Calculated properties

formula, case, method, remark, log10 of the Ru(0001)/AlN uptake rate ratio at 150 °C, log10 of the Ru(0001)/AlN uptake rate ratio at 250 °C, log10 of the Ru(0001)/AlN uptake rate ratio at 350 °C
adsorbate-free Ru(0001) compared to AlN(0001) with its top-layer Al atoms fully covered by NH2 and NH3 in a 3:1 ratio, "initial uptake of tricarbonyl(trimethylenemethane)ruthenium after the inhibitor (dimethylamino)trimethylsilane (100 Pa; a full layer wherever it stays), 10 Pa precursor partial pressure", transition-state theory on optB88-vdW//r²SCAN+rVV10 (no better than guessing on published processes), "r2SCAN+rVV10 missed its lab check on sticking probabilities; first steps on ideal surfaces, not a film's selectivity; this approach missed its lab check on selectivity; uptake on AlN may be too low; uptake on Ru(0001) is rough", 2.6, 1.8, 1.2